crystal & system & method & remark & shortest interatomic distance from the H atom to a bonded neighbor, N [angstrom] & Bader effective charge of the H atom (negative = electrons gained) [e] \\
\hline
interstitial H in a heterostructure of amorphous ZrO2 between TiN(001) electrodes carrying 5.2 extra O per square nanometre & depth in electrode 2.7 Å (from interface 1), sheet density 8.6×10¹³ cm⁻² & r²SCAN & one site in one model & 1.040 & 0.15 \\